Simulation summary

According to r2SCAN meta-GGA, DyIr2Si2 (space group P4/nmm) has a bulk resistivity at room temperature of 41.6 μΩ cm.
At the r2SCAN meta-GGA level, RuCaB (space group No. 129) shows a bulk resistivity at room temperature of 19.9 μΩ cm.